HSEsol gives Ag at the Au position (AgAu) (5-fold site) in Ba2Au3Zn4Ge (P-4m2) (16.7% Ag doping) a density of states within about 0.4 eV of the Fermi level of 0.372 states/eV per atom.

HSE predicts that Sc2Ti2Ni8AlGa3 (Cm) has a computed band gap of 0.00 eV.

PBEsol+DMFT predicts that SrRhGa (P4/nmm) has a largest lasting moment of a d shell in the paramagnet of 0.000 μB, a largest instantaneous moment of a d shell of 1.114 μB and a mass enhancement of the quasiparticles of 1.029.

HSE gives InGa2As2Sb (P1) a computed band gap of 0.63 eV.

GGA-PBEsol predicts that the (10-10) rhombohedral Po surface (thickness t = 6.9 Å) has a density of states within about 0.2 eV of the Fermi level of 0.534 states/eV per atom.

PET-OMat-S (machine-learned potential) gives a neutral Si-on-Ge antisite (SiGe) (3-fold site) in Pt3Pd3Ge2Si (P3) (27-atom supercell, referenced to the pure elements) a defect formation energy of -0.55 eV.

PET-MAD-S 1.6+D3(BJ) (machine-learned potential) gives Zn8Te3Se5 (Cm) a bulk modulus of 31 GPa.

HSE gives a (001) film of Cr2TeO6 (about 9 Å thick) a computed band gap of 2.72 eV.

r²SCAN gives TaSn2 (I4/mcm) a density of states within about 0.4 eV of the Fermi level of 0.510 states/eV per atom.

HSE gives a neutral P vacancy (next to 2 Al and 2 Ga) in Ga3Al4P7 (R3) (28-atom cell) a computed widest gap near the Fermi level of 1.155 eV, a computed gap between filled and empty levels of 0.482 eV, a net spin moment of the cell of 1 μB and a largest spin moment on one atom of 0.140 μB.

GGA-PBEsol gives the (101) Hf3Ru2Pd surface (P4/mmm) (thickness t = 12.1 Å) a computed band gap of 0.00 eV.

GGA-PBEsol predicts that the (11-20) Zr2PbC MAX phase surface (thickness t = 8.4 Å) has a surface energy of 1.98 J/m2.

EAM (force field) predicts that PdNiCu (I4mm) has an elastic constant C44 of 71.53 GPa, a Poisson's ratio (Hill average) of 0.352, a longitudinal speed of sound in a polycrystal of 4.366 km/s, a transverse speed of sound in a polycrystal of 2.085 km/s and an elastic Debye temperature of 299.1 K.

HSE gives a neutral vacancy on the Cd sublattice (VCd) (site 4 of 6) in Cd6STe5 (P3m1) (supercell size: 36 atoms) (remark: doubtful) a net spin moment of the cell of 0.000 μB.

HSE gives Pt at the Fe position (PtFe) in Be12Fe (I4/mmm) (1/4 substitution) a density of states within about 0.4 eV of the Fermi level of 0.130 states/eV per atom.

HSE predicts that the (001) Nb3Al2C surface (P4132) (thickness t = 3.5 Å) (remark: doubtful) has a work function of 3.99 eV.

r2SCAN+D3(BJ) gives Se at the S position (SeS) (6-fold site) in Bi3TeS2 (P-3m1) (1/12 substitution) a lattice constant a of 4.199 Å, a mean distance from the doped site to its 6 nearest neighbours of 3.047 Å and a change in volume per atom of 0.425 %.

r2SCAN+SOC predicts that the (11-20) Ta4SnC2As surface (P-6m2) (thickness t = 8.1 Å) (remark: doubtful: it includes the strain energy of another functional's geometry) has a surface energy of 2.24 J/m2.

PET-OMat-S (machine-learned potential) predicts that a neutral vacancy on the As sublattice (VAs) (site 4 of 4) in Al5As4Sb (Cm) (50-atom supercell, referenced to the pure elements) has a defect formation energy of 3.69 eV.

optB88-vdW predicts that the (010) Sr2AlGeAs surface (P21/m) (thickness t = 12.8 Å) (remark: doubtful: it includes the strain energy of another functional's geometry) has a surface energy of 0.89 J/m2.

HSE gives a (100) film of RbIn4I5 (about 11 Å thick ({310} on the underlying cubic axes)) an ionization energy of 4.88 eV.

r²SCAN predicts that the (110) HfPdNi surface (I4mm) (thickness t = 4.6 Å) has a mean distance to the nearest neighbour of 2.467 Å, a distance between the film's outermost nuclei of 2.356 Å and a shortest distance between two atoms of 2.425 Å.

OFR2 predicts that Ta4NbGe (Amm2) has a density of states within about 0.4 eV of the Fermi level of 0.781 states/eV per atom.

r²SCAN predicts that MgZnCdSe2Te (Cmc21) has a density of 4.849 g/cm³, a mean distance to the nearest neighbour of 2.559 Å, a lattice constant a of 4.292 Å, a lattice constant b of 22.15 Å, a lattice constant c of 7.026 Å and a mean distance from Zn to its 4 nearest neighbours of 2.592 Å.

vdW-DF2 gives a neutral Zr-on-La antisite (ZrLa) in La6ZrO12 (R-3) (38-atom supercell, referenced to the pure elements) (remark: doubtful: it includes the strain energy of another functional's geometry) a defect formation energy of -2.48 eV.

GGA-PBEsol predicts that Sb substituting for Te (site 5 of 5) in Zn8Se3Te5 (P3m1) (1 in 15) (remark: doubtful) has a net spin moment of the cell of 0.335 μB and a largest spin moment on one atom of 0.058 μB.

optB88-vdW predicts that neutral interstitial O (O_i) in TaNi6Ga (P-6m2) (supercell size: 24 atoms) has a density of states within about 0.4 eV of the Fermi level of 0.576 states/eV per atom.

HSE predicts that the (110) LaCoPdP2 surface (P4/nmm) (thickness t = 4.1 Å) (remark: doubtful) has a computed smallest direct gap of 0.589 eV.

r2SCAN+rVV10+SOC gives Li at the Sn position (LiSn) in NaCl-type SnSe (1/16 substitution) (remark: doubtful) a substitution energy of -1.57 eV.

LDA gives KInS (Cmcm) (remark: doubtful: it includes the strain energy of another functional's geometry) an energy of formation of -0.84 eV/atom.

GGA-PBEsol gives Si substituting for Sb in RbGaSbH (P3m1) (1 in 9) a computed widest gap near the Fermi level of 0.795 eV and a computed gap between filled and empty levels of 0.000 eV.

HSE gives the (010) GaAl4P4As surface (Imm2) (thickness t = 9.7 Å) a computed band gap of 1.48 eV.